r2SCAN+rVV10 shifted to the HSE06 gap run on KMgAlCl₆ (space group P-31c) finished: energy at which direct absorption first reaches 1 per micrometre = 6.76 eV, theoretical absorption onset relative to the band gap = 0.11 eV, energy at which direct absorption first reaches 10 per micrometre = 7.16 eV, absorption coefficient at 589 nm from direct transitions = 0.00 per μm, ideal solar cell efficiency η (thickness L = 0.5 μm, direct absorption) = 0.0 %
r2SCAN+rVV10 shifted to the HSE06 gap run on RbLiTl₂Cl₈ (space group R32) finished: energy at which direct absorption first reaches 1 per micrometre = 3.56 eV, theoretical absorption onset relative to the band gap = 0.12 eV, energy at which direct absorption first reaches 10 per micrometre = 3.84 eV, absorption coefficient at 589 nm from direct transitions = 0.00 per μm, ideal solar cell efficiency η (thickness L = 0.5 μm, direct absorption) = 1.0 %
r2SCAN shifted to the HSE06 gap run on Na₂CaNpO₄ (space group P2/m) finished: energy at which direct absorption first reaches 1 per micrometre = 3.58 eV, theoretical absorption onset relative to the band gap = 0.51 eV, energy at which direct absorption first reaches 10 per micrometre = 3.67 eV, absorption coefficient at 589 nm from direct transitions = 0.00 per μm, ideal solar cell efficiency η (thickness L = 0.5 μm, direct absorption) = 1.1 %
r2SCAN+U shifted to the HSE06 gap run on NiSeO₄ (space group Pmn2₁) finished: energy at which direct absorption first reaches 1 per micrometre = 5.21 eV, theoretical absorption onset relative to the band gap = 0.52 eV, energy at which direct absorption first reaches 10 per micrometre = 5.51 eV, absorption coefficient at 589 nm from direct transitions = 0.00 per μm, ideal solar cell efficiency η (thickness L = 0.5 μm, direct absorption) = 0.0 %
r2SCAN shifted to the HSE06 gap run on Lu₂CuB₄O₁₀ (space group P2₁/c) finished: energy at which direct absorption first reaches 1 per micrometre = 4.00 eV, theoretical absorption onset relative to the band gap = 0.13 eV, energy at which direct absorption first reaches 10 per micrometre = 5.01 eV, absorption coefficient at 589 nm from direct transitions = 0.00 per μm, ideal solar cell efficiency η (thickness L = 0.5 μm, direct absorption) = 0.0 %
r2SCAN+rVV10 shifted to the HSE06 gap run on C₆H₂₀N₂O₈P₂ (space group P2₁/c) finished: energy at which direct absorption first reaches 1 per micrometre = 8.35 eV, theoretical absorption onset relative to the band gap = 0.51 eV, energy at which direct absorption first reaches 10 per micrometre = 8.99 eV, absorption coefficient at 589 nm from direct transitions = 0.00 per μm, ideal solar cell efficiency η (thickness L = 0.5 μm, direct absorption) = 0.0 %
r2SCAN+U shifted to the HSE06 gap run on Mg14ZnFeO16 (space group Pmmm) finished: energy at which direct absorption first reaches 1 per micrometre = 4.94 eV, theoretical absorption onset relative to the band gap = 1.39 eV, energy at which direct absorption first reaches 10 per micrometre = 5.65 eV, absorption coefficient at 589 nm from direct transitions = 0.00 per μm, ideal solar cell efficiency η (thickness L = 0.5 μm, direct absorption) = 0.0 %
r2SCAN shifted to the HSE06 gap run on Na₂ScReO₆ (space group R-3) finished: energy at which direct absorption first reaches 1 per micrometre = 3.23 eV, theoretical absorption onset relative to the band gap = 0.33 eV, energy at which direct absorption first reaches 10 per micrometre = 3.52 eV, absorption coefficient at 589 nm from direct transitions = 0.00 per μm, ideal solar cell efficiency η (thickness L = 0.5 μm, direct absorption) = 2.7 %
r2SCAN+U shifted to the HSE06 gap run on MnVO₄ (space group C2/m) finished: energy at which direct absorption first reaches 1 per micrometre = 3.06 eV, theoretical absorption onset relative to the band gap = 0.22 eV, energy at which direct absorption first reaches 10 per micrometre = 3.76 eV, absorption coefficient at 589 nm from direct transitions = 0.00 per μm, ideal solar cell efficiency η (thickness L = 0.5 μm, direct absorption) = 3.5 %
r2SCAN+rVV10 shifted to the HSE06 gap run on MgH₂P₂O₆·4H₂O (space group P-1) finished: energy at which direct absorption first reaches 1 per micrometre = 7.53 eV, theoretical absorption onset relative to the band gap = 0.41 eV, energy at which direct absorption first reaches 10 per micrometre = 7.60 eV, absorption coefficient at 589 nm from direct transitions = 0.00 per μm, ideal solar cell efficiency η (thickness L = 0.5 μm, direct absorption) = 0.0 %
r2SCAN shifted to the HSE06 gap run on gamma-Zn₃(PO₄)₂ finished: energy at which direct absorption first reaches 1 per micrometre = 6.83 eV, theoretical absorption onset relative to the band gap = 1.16 eV, energy at which direct absorption first reaches 10 per micrometre = 7.49 eV, absorption coefficient at 589 nm from direct transitions = 0.00 per μm, ideal solar cell efficiency η (thickness L = 0.5 μm, direct absorption) = 0.0 %
r2SCAN+rVV10 shifted to the HSE06 gap run on C₁₃H₁₃ClO₅ (space group C2) finished: energy at which direct absorption first reaches 1 per micrometre = 3.99 eV, theoretical absorption onset relative to the band gap = 0.00 eV, energy at which direct absorption first reaches 10 per micrometre = 3.99 eV, absorption coefficient at 589 nm from direct transitions = 0.00 per μm, ideal solar cell efficiency η (thickness L = 0.5 μm, direct absorption) = 0.0 %
r2SCAN shifted to the HSE06 gap run on K₃Cr(O₂)₄ (space group I-42m) finished: energy at which direct absorption first reaches 1 per micrometre = 4.00 eV, theoretical absorption onset relative to the band gap = 0.07 eV, energy at which direct absorption first reaches 10 per micrometre = 4.31 eV, absorption coefficient at 589 nm from direct transitions = 0.00 per μm, ideal solar cell efficiency η (thickness L = 0.5 μm, direct absorption) = 0.0 %
r2SCAN+U shifted to the HSE06 gap run on CaCrSi₂O₆ (space group Pbca) finished: energy at which direct absorption first reaches 1 per micrometre = 4.10 eV, theoretical absorption onset relative to the band gap = 0.11 eV, energy at which direct absorption first reaches 10 per micrometre = 6.84 eV, absorption coefficient at 589 nm from direct transitions = 0.00 per μm, ideal solar cell efficiency η (thickness L = 0.5 μm, direct absorption) = 0.0 %
r2SCAN+rVV10 shifted to the HSE06 gap run on NaTl₂HoI₆ (space group R3) (remark: 4f levels left out) finished: energy at which direct absorption first reaches 1 per micrometre = 4.11 eV, theoretical absorption onset relative to the band gap = 0.11 eV, energy at which direct absorption first reaches 10 per micrometre = 4.23 eV, absorption coefficient at 589 nm from direct transitions = 0.00 per μm, ideal solar cell efficiency η (thickness L = 0.5 μm, direct absorption) = 0.0 %
r2SCAN shifted to the HSE06 gap run on CaIn₂ZrO₆ (space group R3) finished: energy at which direct absorption first reaches 1 per micrometre = 4.42 eV, theoretical absorption onset relative to the band gap = 0.15 eV, energy at which direct absorption first reaches 10 per micrometre = 5.12 eV, absorption coefficient at 589 nm from direct transitions = 0.00 per μm, ideal solar cell efficiency η (thickness L = 0.5 μm, direct absorption) = 0.0 %